At the DFT-r2SCAN level, Mn substituting for Si (site 1 of 2) in hexagonal palladium silicide (P-62m, No. 189) (Mn doping level: 5.56%) shows a lattice constant a of 6.482 Å, a c of 3.516 Å, a ⟨d⟩ from the doped site to its 9 NNs of 2.575 Å and a volumetric strain based on volume per atom of 0.799 %.
At the DFT-HSE06 level, a (110) slab of tetragonal Pd4NiAl5 (P4/mmm, No. 123) (4.2 Å thick layer) (remark: doubtful: it includes the strain energy of another functional's geometry) shows a surface energy of 1.42 J m-2.
At the DFT-PBEsol level, a (100) slab of tetragonal ordered Mg0.2Hg0.8Se (I-4m2, No. 119) (8.7 Å thick layer) shows an IP of 5.45 eV.
According to DFT-r2SCAN, the (110) surface of Zr4RuRh (P4/mmm) (9.3 Å film) has a surface energy of 1.77 J m-2.
According to DFT-r2SCAN, a neutral N interstitial in ScPd5In2 (I4/mmm) (32-atom cell) has a maximum change in position of a host atom of 0.187 Å.
At the HISS level, PtCu2Al (I-4m2) shows an electronic DOS in a window of about ±0.2 eV centered on the Fermi energy of 0.245 states/eV per atom and an average band velocity magnitude at E_F of 10.68 10⁵ m/s.
At the DFT (LDA) level, tetragonal MgTiZn (P4/nmm, No. 129) shows an electronic DOS in a window of about ±0.2 eV centered on the Fermi energy of 0.702 states/eV per atom.
According to r2SCAN+rVV10, a neutral missing Ni atom in orthorhombic WNi2 (Immm, No. 71) (supercell size: 27 atoms, chemical potential limit: Ni-rich) has a defect formation enthalpy ΔH_f of 2.37 eV.